According to SevenNet-0+D3(BJ) (machine-learned potential), ilmenite-type LiTaO3 [R-3] has a lowest q = 0 optical phonon frequency ν_opt (minus sign if imaginary) of 102.0 cm⁻¹.
According to DFT (LDA), TaNbSb2 [Imm2] has a lowest q = 0 optical phonon frequency ν_opt (minus sign if imaginary) of 107.5 cm⁻¹.
At the DFT-PBEsol level, LiCaSb [P4/nmm, tetragonal] ((001) biaxial strain, ε = +3%) shows a lowest q = 0 optical phonon frequency ν_opt (minus sign if imaginary) of 79.45 cm⁻¹.
According to DFT-PBE, ordered ZnS₀.₅Se₀.₅ [P3m1, trigonal] has a lowest q = 0 optical phonon frequency ν_opt (minus sign if imaginary) of 46.06 cm⁻¹.
At the PET-MAD-S 1.6 (machine-learned potential) level, B2 PdIn ((001) biaxial strain, ε = +3%) shows a lowest q = 0 optical phonon frequency ν_opt (minus sign if imaginary) of 120.7 cm⁻¹.
According to DFT (r2SCAN), SiGe [P63mc] has a lowest q = 0 optical phonon frequency ν_opt (minus sign if imaginary) of 56.07 cm⁻¹.
At the DFT-PBEsol level, GeSi₁₁ [Pmm2, orthorhombic] (+3% [010] uniaxial strain, lateral dimensions fixed) shows a lowest q = 0 optical phonon frequency ν_opt (minus sign if imaginary) of 92.35 cm⁻¹.
According to PET-OMat-S (machine-learned potential), ZrMoCSi [R3m, rhombohedral] has a lowest q = 0 optical phonon frequency ν_opt (minus sign if imaginary) of 150.2 cm⁻¹.
According to PET-OMat-S (machine-learned potential), Ir₅Ni [P6̄m2, hexagonal] has a lowest q = 0 optical phonon frequency ν_opt (minus sign if imaginary) of 49.60 cm⁻¹.
At the DFT-PBE level, Cu2AuBi [F-43m] shows a lowest q = 0 optical phonon frequency ν_opt (minus sign if imaginary) of 41.12 cm⁻¹.
At the DFT-PBEsol level, CuBiPI [R3m, rhombohedral] shows a lowest q = 0 optical phonon frequency ν_opt (minus sign if imaginary) of 54.04 cm⁻¹.
At the MACE-MPA-0 (machine-learned potential) level, ordered Zn₀.₂₅Cd₀.₇₅Te [P4̄3m, cubic] (ε_[110] = -3.6%, uniaxial) shows a lowest q = 0 optical phonon frequency ν_opt (minus sign if imaginary) of 30.88 cm⁻¹.
According to DFT-PBE, ordered In₀.₅Ga₀.₅P [P3m1, trigonal] (under biaxial strain of +4.5% in the (0001) plane, other dimensions fixed) has a lowest q = 0 optical phonon frequency ν_opt (minus sign if imaginary) of 50.07 cm⁻¹.
According to Stillinger-Weber (force field), a 2D sheet of WSSe (under an in-plane biaxial strain of -2.4%) has a lowest q = 0 optical phonon frequency ν_opt (minus sign if imaginary) of 202.3 cm⁻¹.
At the PET-OMAD-S+D3(BJ) (machine-learned potential) level, ordered Hf₀.₅Zr₀.₅SSe [P3̄m1, trigonal] ((0001) biaxial strain, ε = -2%) shows a lowest q = 0 optical phonon frequency ν_opt (minus sign if imaginary) of 36.35 cm⁻¹.
According to MACE-MPA-0 (machine-learned potential), LiBiTi₂O₆ [P4/mmm, tetragonal] has a lowest q = 0 optical phonon frequency ν_opt (minus sign if imaginary) of -250.1 cm⁻¹.
According to DFT-PBEsol, MnFe [P4/mmm] (+1.6% uniaxial strain along [001]) (remark: doubtful) has a lowest q = 0 optical phonon frequency ν_opt (minus sign if imaginary) of 159.2 cm⁻¹.
At the DFT-PBE level, 3R-silver indium oxide shows a lowest q = 0 optical phonon frequency ν_opt (minus sign if imaginary) of 80.61 cm⁻¹.
At the GFN1-xTB (tight binding) level, Ga₂AlAs₃ [Imm2, orthorhombic] ((001) biaxial strain, ε = +1.6%) shows a lowest q = 0 optical phonon frequency ν_opt (minus sign if imaginary) of 62.99 cm⁻¹.
According to Stillinger-Weber (force field), CdZn₂S₂Te [P3m1, trigonal] has a lowest q = 0 optical phonon frequency ν_opt (minus sign if imaginary) of 34.80 cm⁻¹.
At the PET-OMAD-S (machine-learned potential) level, R8 silicon [R3̄, rhombohedral] shows a lowest q = 0 optical phonon frequency ν_opt (minus sign if imaginary) of 115.8 cm⁻¹.
According to PET-MAD-S 1.6 (machine-learned potential), SbGaPAs [Pmm2, orthorhombic] has a lowest q = 0 optical phonon frequency ν_opt (minus sign if imaginary) of 51.47 cm⁻¹.
According to PET-OMAD-S (machine-learned potential), WMoN2 [Pmm2] (+1% biaxial strain in the (001) plane) has a lowest q = 0 optical phonon frequency ν_opt (minus sign if imaginary) of 128.0 cm⁻¹.
According to PET-OMat-S (machine-learned potential), Ti₂NiCu [P2₁/m, monoclinic] has a lowest q = 0 optical phonon frequency ν_opt (minus sign if imaginary) of 112.9 cm⁻¹.